Calculated properties

crystal & case & theory & remark & result \\
\hline
(2×2)-O/Ru(0001) (0.25 ML, hcp hollow) & C atom (bonded to 3 H and C) of intact adsorbed Pt(MeCp)Me3, adsorption density 0.99 nm⁻² & r²SCAN on r²SCAN+rVV10 geometries & partly dissociated, with a bond stretched by over 18% & Bader effective charge of carbon in the ground state 0.01 e; final-state Bader charge of C, including the core-hole charge -1.13 e; adsorbate Bader electron gain in the core-hole state (overstates charge transfer) 0.63 \\
bare C54-TiSi2(001) & C atom (bonded to H, C and S, and to Si of the surface; one of 2 alike) of intact adsorbed thiophene, coverage 0.64 per nm² & r²SCAN on r²SCAN+rVV10 geometries & the thin slab distorts; the surface is metastable, as it has a lower form & Bader effective charge of carbon in the ground state -0.61 e; final-state Bader charge of C, including the core-hole charge -1.28 e; adsorbate Bader electron gain in the core-hole state (overstates charge transfer) 0.69 \\
OH-terminated α-cristobalite SiO2(101) bearing 4.9 single Si–OH groups per square nanometer & C atom (in C3H7Cl3MoO; bonded to H, O and 2 C) of the adsorbed product of the step O-MoCl4* + iPrOH → O-MoCl3(OiPr)* + HCl (earlier: MoCl5 binds at O-H and loses Cl as HCl), adsorption density 0.61 nm⁻² & r²SCAN on r²SCAN+rVV10 geometries & the product may have lower forms & Bader effective charge of carbon in the ground state 0.46 e; final-state Bader charge of C, including the core-hole charge -0.54 e; adsorbate Bader electron gain in the core-hole state (overstates charge transfer) 0.16 \\
bare Cu(111) slab & C atom (bonded to 3 H and C; 2.9 Å above the adsorbate-free surface's top heavy atom) of intact adsorbed AlEt3, adsorption density 1.14 nm⁻² & r²SCAN on r²SCAN+rVV10 geometries & - & Bader effective charge of carbon in the ground state -0.01 e; final-state Bader charge of C, including the core-hole charge -1.11 e; adsorbate Bader electron gain in the core-hole state (overstates charge transfer) 0.49 \\
RuAl(110) (clean surface) & C atom (bonded to 2 H, C and Al) of intact adsorbed AlEt3, adsorption density 1.00 nm⁻² & r²SCAN on r²SCAN+rVV10 geometries & - & Bader effective charge of carbon in the ground state -0.62 e; final-state Bader charge of C, including the core-hole charge -1.30 e; adsorbate Bader electron gain in the core-hole state (overstates charge transfer) 0.57 \\
bare Mo(110) slab & C atom (bonded to 3 H and C) of intact adsorbed EtSH, adsorption density 0.89 nm⁻² & r²SCAN on r²SCAN+rVV10 geometries & at best metastable, as a reacted form is lower & Bader effective charge of carbon in the ground state 0.01 e \\
gaseous methoxo(methyl)bis(methylcyclopentadienyl)hafnium (Hf(MeCp)2Me(OMe)) & C atom (bonded to H, 2 C and Hf; C-C 1.42 Å, C-Hf 2.50 Å; one of 4 alike), gas phase, single molecule & r²SCAN on r²SCAN+rVV10 geometries & - & Bader effective charge of carbon in the ground state -0.20 e; final-state Bader charge of C, including the core-hole charge -1.28 e; difference between the highest and lowest initial-state C 1s shifts of like atoms 0.26 eV \\
hydroxylated (-111) face of monoclinic-phase HfO2 bearing 2.3 terminal and 2.3 bridging OH groups per square nanometer & C atom (bonded to 3 H and C; one of 3 alike) of intact adsorbed tBuCOOH, adsorption density 0.76 nm⁻² & r²SCAN on r²SCAN+rVV10 geometries & at best metastable, as a reacted form is lower & Bader effective charge of carbon in the ground state -0.03 e; final-state Bader charge of C, including the core-hole charge -1.09 e; adsorbate Bader electron gain in the core-hole state (overstates charge transfer) 0.09; difference between the highest and lowest initial-state C 1s shifts of like atoms 0.17 eV \\
TiN(100) (clean surface) & C atom (bonded to H, 2 C and Co; one of 2 alike) of intact adsorbed CoCp(CO)2, adsorption density 0.86 nm⁻² & r²SCAN on r²SCAN+rVV10 geometries & partly dissociated, with a bond stretched by over 18% & Bader effective charge of carbon in the ground state -0.05 e; final-state Bader charge of C, including the core-hole charge -1.20 e; adsorbate Bader electron gain in the core-hole state (overstates charge transfer) 0.70 \\
bare Ir(111) slab & C atom (in CO; bonded to O, and to Ir of the surface; one of 2 alike) of reacted CoCp(CO)2 (split into C5H5Co (on Ir) and 2 × CO (on Ir)), adsorption density 0.98 nm⁻² & r²SCAN on r²SCAN+rVV10 geometries & other products may be lower & Bader effective charge of carbon in the ground state 0.98 e; final-state Bader charge of C, including the core-hole charge 0.28 e; adsorbate Bader electron gain in the core-hole state (overstates charge transfer) 1.13 \\
gaseous tris(cyclopentadienyl)lanthanum (LaCp3) & C atom (bonded to H, 2 C and La; one of 15 alike), gas phase, single molecule & r²SCAN on r²SCAN+rVV10 geometries & - & Bader effective charge of carbon in the ground state -0.10 e; final-state Bader charge of C, including the core-hole charge -1.27 e; difference between the highest and lowest initial-state C 1s shifts of like atoms 0.07 eV \\
bare monoclinic ZrO2(-111) & C atom (bonded to O and Mo; one of 5 alike) of intact adsorbed Mo(CO)6, coverage 0.75 per nm² & r²SCAN on r²SCAN+rVV10 geometries & - & Bader effective charge of carbon in the ground state 0.95 e; final-state Bader charge of C, including the core-hole charge 0.44 e; adsorbate Bader electron gain in the core-hole state (overstates charge transfer) 0.15; difference between the highest and lowest initial-state C 1s shifts of like atoms 0.49 eV \\